Simulation summary

When the gas-phase reaction Hf(CH3)2Cp2 + SiH(OSiH3)3 → Hf(Si(OSiH3)3)(CH3)2Cp + CpH (second reactant: a molecular model of a hydride; surface modeled: silica) is calculated with transition-state theory with Eckart tunneling on ωB97M-V//ωB97X-D3(BJ) (remark: not checked against measurements), the base-10 logarithm of the limiting high-pressure rate constant k$_{∞}$ in cm³ molecule⁻¹ s⁻¹ at 100 °C is -51.1, the base-10 logarithm of the limiting high-pressure rate constant k$_{∞}$ in cm³ molecule⁻¹ s⁻¹ at 200 °C is -44.1, the base-10 logarithm of the limiting high-pressure rate constant k$_{∞}$ in cm³ molecule⁻¹ s⁻¹ at 300 °C is -39.4 and the base-10 logarithm of the limiting high-pressure rate constant k$_{∞}$ in cm³ molecule⁻¹ s⁻¹ at 400 °C is -36.2.
When the homogeneous gas reaction MoOCl$_{3}$ + BH$_{3}$ → MoH(BH$_{2}$O)Cl$_{3}$ (addition route) is calculated with transition-state theory with Eckart tunneling on r²SCAN-D4//ωB97X-D3(BJ) (remark: not checked against measurements; part of the path wasn't followed, so the barrier may be higher; overstated, as the saddle lies below the reactants; may be far slower at low pressure), the base-10 logarithm of the limiting high-pressure rate constant k$_{∞}$ in cm³ molecule⁻¹ s⁻¹ at 100 °C is -11.1, the base-10 logarithm of the limiting high-pressure rate constant k$_{∞}$ in cm³ molecule⁻¹ s⁻¹ at 200 °C is -11.7, the base-10 logarithm of the limiting high-pressure rate constant k$_{∞}$ in cm³ molecule⁻¹ s⁻¹ at 300 °C is -12.0 and the base-10 logarithm of the limiting high-pressure rate constant k$_{∞}$ in cm³ molecule⁻¹ s⁻¹ at 400 °C is -12.2.
When the gas-phase reaction NH3 + cyclo[OSiH2OSiH2OSiH2OSiH2] → NH2SiH2OSiH2OSiH2OSiH2OH (second reactant: a molecular model of a siloxane ring of four Si; surface modeled: silica) is calculated with transition-state theory with Eckart tunneling on ωB97M-V//ωB97X-D3(BJ) (remark: not checked against measurements), the base-10 logarithm of the limiting high-pressure rate constant k$_{∞}$ in cm³ molecule⁻¹ s⁻¹ at 100 °C is -31.0, the base-10 logarithm of the limiting high-pressure rate constant k$_{∞}$ in cm³ molecule⁻¹ s⁻¹ at 200 °C is -27.3, the base-10 logarithm of the limiting high-pressure rate constant k$_{∞}$ in cm³ molecule⁻¹ s⁻¹ at 300 °C is -24.9 and the base-10 logarithm of the limiting high-pressure rate constant k$_{∞}$ in cm³ molecule⁻¹ s⁻¹ at 400 °C is -23.1.
When the gas-phase reaction MoOF4 + Si(OH)(OSiH3)3 → MoO(OH)F3 + SiF(OSiH3)3 (second reactant: a molecular model of a lone silanol; surface modeled: silica) is calculated with transition-state theory with Eckart tunneling on r²SCAN-D4//ωB97X-D3(BJ) (remark: not checked against measurements), the base-10 logarithm of the limiting high-pressure rate constant k$_{∞}$ in cm³ molecule⁻¹ s⁻¹ at 100 °C is -19.4, the base-10 logarithm of the limiting high-pressure rate constant k$_{∞}$ in cm³ molecule⁻¹ s⁻¹ at 200 °C is -18.8, the base-10 logarithm of the limiting high-pressure rate constant k$_{∞}$ in cm³ molecule⁻¹ s⁻¹ at 300 °C is -18.5 and the base-10 logarithm of the limiting high-pressure rate constant k$_{∞}$ in cm³ molecule⁻¹ s⁻¹ at 400 °C is -18.2.